With DFT (r2SCAN), we obtain for Au2 Cu6 Ga1 (No. 12) a ⟨V_Bader⟩(Cu) of 12.0 Å^3, a ⟨V_Bader⟩(Au) of 19.1 Å^3 and a ⟨V_Bader⟩(Ga) of 12.6 Å^3.
Calculations on Na3Ga3Te2O12 garnet with DFT (r2SCAN) yield a ⟨V_Bader⟩(Na) of 7.8 Å^3, a ⟨V_Bader⟩(Ga) of 8.8 Å^3, a ⟨V_Bader⟩(Te) of 8.3 Å^3 and a ⟨V_Bader⟩(O) of 14.2 Å^3.
Calculations on C10H7BrN2O2 (No. 2) with r2SCAN+rVV10 yield a ⟨V_Bader⟩(C) of 9.7 Å^3, a ⟨V_Bader⟩(H) of 5.7 Å^3, a ⟨V_Bader⟩(O) of 16.5 Å^3, a ⟨V_Bader⟩(N) of 13.5 Å^3 and a ⟨V_Bader⟩(Br) of 36.0 Å^3.
Calculations on As1 Be1 Ge1 P1 (No. 24) with DFT (r2SCAN) yield a ⟨V_Bader⟩(Be) of 2.5 Å^3, a ⟨V_Bader⟩(Ge) of 17.4 Å^3, a ⟨V_Bader⟩(As) of 27.8 Å^3 and a ⟨V_Bader⟩(P) of 26.8 Å^3.
Calculations on Li2NpMo2O10 (P-1) with r2SCAN+U yield a ⟨V_Bader⟩(Li) of 3.2 Å^3, a ⟨V_Bader⟩(Np) of 14.9 Å^3, a ⟨V_Bader⟩(Mo) of 10.9 Å^3 and a ⟨V_Bader⟩(O) of 17.9 Å^3.
With DFT (r2SCAN), we obtain for Ni2 Rh1 (No. 63) a ⟨V_Bader⟩(Ni) of 10.6 Å^3 and a ⟨V_Bader⟩(Rh) of 14.4 Å^3.
With DFT (r2SCAN), we obtain for Hf1 Pt1 Rh1 (No. 194) a ⟨V_Bader⟩(Hf) of 12.0 Å^3, a ⟨V_Bader⟩(Rh) of 17.4 Å^3 and a ⟨V_Bader⟩(Pt) of 19.4 Å^3.
With r2SCAN+rVV10, we obtain for CmSb3S6 (No. 11) an average Bader volume of Cm of 18.7 Å^3, a ⟨V_Bader⟩(Sb) of 23.2 Å^3 and a ⟨V_Bader⟩(S) of 26.5 Å^3.